{"formula": "amorphous multicomponent oxide with In, Ga and Zn cations in a mole ratio of 3:2:1", "case": "Zn atom (bonded to 5 O; 3.54 Å from the defect) at an O vacancy holding one H (charge +1; as H on metal; the missing O was bonded to 2 In, 1 Ga and 1 Zn; nearest metals In at 2.0 Å, In at 2.1 Å, Ga at 2.7 Å, Zn at 2.9 Å and Zn at 3.0 Å)", "xc": "LAK on r²SCAN geometries", "remark": "such values missed their lab check; a learned potential made the glass", "⁶⁷Zn quadrupolar coupling constant C_Q [MHz]": 7.5}
{"formula": "amorphous In-Zn oxide (In:Zn = 1:3)", "case": "Zn atom (neighbours O at 1.96, 1.99 and 2.04 Å; H at 1.67 Å; nearest metal Zn at 2.83 Å; 1.67 Å from the defect) at an O vacancy holding two H (charge 0; as two H on metals; the missing O was bonded to 4 Zn; nearest metals Zn at 1.7 Å, Zn at 2.0 Å, Zn at 2.5 Å, Zn at 3.1 Å and Zn at 3.4 Å)", "xc": "r2SCAN", "remark": "such values missed their lab check; a learned potential made the glass; includes a lasting rearrangement of the glass", "⁶⁷Zn quadrupolar coupling constant C_Q [MHz]": -8.1, "quadrupolar asymmetry parameter ηQ": 0.62}
{"formula": "amorphous In-Ga-Zn oxide (In:Ga:Zn = 1:3:6)", "case": "Zn atom (bonded to 4 O; 3.90 Å from the defect) at an O vacancy (charge +2; the missing O was bonded to 4 Zn; nearest metals Zn at 2.1 Å, Zn at 2.6 Å, Zn at 2.8 Å, Zn at 2.9 Å and Ga at 3.5 Å)", "xc": "HSE06 on r²SCAN geometries", "remark": "such values missed their lab check; a learned potential made the glass", "⁶⁷Zn quadrupolar coupling constant C_Q [MHz]": 27.6}
{"formula": "amorphous Ga-Zn oxide (Ga:Zn = 1:5)", "case": "Zn atom (bonded to 4 O and 1 H; to 5 O without the defect; 1.80 Å from the defect) at interstitial H (charge -1; as H on metal; nearest metals Zn at 1.7 Å, Zn at 1.8 Å, Zn at 2.9 Å, Zn at 3.0 Å and Ga at 3.1 Å)", "xc": "LAK on r²SCAN geometries", "remark": "such values missed their lab check; a learned potential made the glass; usually not the lowest form at this charge", "⁶⁷Zn quadrupolar coupling constant C_Q [MHz]": -22.4}
{"formula": "amorphous In-Ga-Zn oxide (In:Ga:Zn = 1:2:1)", "case": "Zn atom (bonded to 4 O at 1.94 to 2.08 Å) (the lower in coupling of 2 such), defect-free, quenched sample 7", "xc": "r2SCAN", "remark": "such values missed their lab check; a learned potential made the glass", "⁶⁷Zn quadrupolar coupling constant C_Q [MHz]": 14.9, "quadrupolar asymmetry parameter ηQ": 0.41}
{"formula": "InGaZnO₄ (amorphous)", "case": "Zn atom (bonded to 3 O; to 4 O without the defect; 2.26 Å from the defect) at an O vacancy (charge +2; the missing O was bonded to 4 Zn; nearest metals Zn at 2.3 Å, Zn at 2.4 Å, Zn at 2.4 Å, Zn at 3.3 Å and Zn at 3.4 Å)", "xc": "LAK on r²SCAN geometries", "remark": "such values missed their lab check; a learned potential made the glass", "⁶⁷Zn quadrupolar coupling constant C_Q [MHz]": 47.5}
{"formula": "amorphous gallium zinc oxide with an atomic Ga:Zn ratio of 5:1", "case": "Zn atom (bonded to 4 O and 1 H; to 5 O without the defect; 2.02 Å from the defect) at interstitial H (charge -1; as H on metal; nearest metals Ga at 1.5 Å, Zn at 2.0 Å, Ga at 3.0 Å, Ga at 3.3 Å and Ga at 3.3 Å)", "xc": "HSE06 on r²SCAN geometries", "remark": "such values missed their lab check; a learned potential made the glass; usually not the lowest form at this charge; includes a lasting rearrangement of the glass", "⁶⁷Zn quadrupolar coupling constant C_Q [MHz]": -19.2}
{"formula": "amorphous indium zinc oxide with an atomic In:Zn ratio of 1:1", "case": "Zn atom (bonded to 4 O; 3.80 Å from the defect) at an O vacancy holding one H (charge +1; as H on metal; the missing O was bonded to 1 In and 3 Zn; nearest metals In at 1.8 Å, Zn at 2.1 Å, Zn at 2.3 Å, Zn at 3.1 Å and Zn at 3.3 Å)", "xc": "HSE06 on r²SCAN geometries", "remark": "such values missed their lab check; a learned potential made the glass; includes a lasting rearrangement of the glass", "⁶⁷Zn quadrupolar coupling constant C_Q [MHz]": 35.1}